Calculated properties

According to GGA-PBEsol, CaPt2Al [P4/mmm] has an enthalpy of formation of -0.90 eV/atom. At the GGA-PBEsol level, Na2YBiO4 [P2/m] shows a frequency of the lowest Γ-point optical mode (negative values denote imaginary frequencies) of 72.72 cm-1, a mean high-frequency relative permittivity of 4.527 and a directionally averaged long-wavelength refractive index of 2.128. At the r²SCAN level, Ag2CeK2S4 [C2/m] (-1.5% uniaxial deformation along [001]) shows a longest Ce bond length in the first coordination shell of 2.785 Å and a mean ε_trans of 0.358 %. According to GGA-PBEsol, Cu7La3Pd2 [R-3m] has an elastic modulus C33 of 167.1 GPa, an elastic modulus C44 of 27.38 GPa, a Poisson's ratio (Voigt–Reuss–Hill average) of 0.356, a polycrystalline P-wave velocity of 4.125 km s⁻¹, a transverse elastic wave velocity in the polycrystal of 1.948 km s⁻¹ and a θ_D from the mean sound velocity of 254.7 K.